Calculations on orthorhombic Li4IrRe3O8F16 (Pmm2) with r2SCAN+rVV10 (remark: the magnetic order is undecided) yield a net spin moment of 0.06 Bohr magnetons per atom.
With r2SCAN (Freysoldt), we obtain for vacant triply coordinated oxygen site next to one Ge and one Sc atom in ZrO2 with Δμ(O) set to −3 eV a vertical trap depth of the first electron of 3.03 eV, an effective electron correlation energy U of -0.538 eV and an EB of 1.34 eV.
Calculations on monoclinic ZnBe2O3 (Cc) with HSE06 yield a computed smallest direct gap of 5.56 eV.
With PBE, we obtain for BaCuAs (P63/mmc) a volume of 25.5 Å³/atom.
Calculations on monoclinic Zn2ZrTiN4 (Pc) with HSE06+D3 yield a volume of 12.4 Å³/atom.
With r2SCAN, we obtain for tetragonal InAlSe2 (I4/mcm) a net spin moment of 0.00 Bohr magnetons per atom.
With PBEsol, we obtain for rhombohedral Os2Ir2Pt (R-3m) an E_form of 0.09 eV/atom.
With r2SCAN, we obtain for cubic perovskite cesium calcium hydride a density of 3.00 g cm⁻³ and a cohesive energy (E_coh) of 2.46 eV/atom.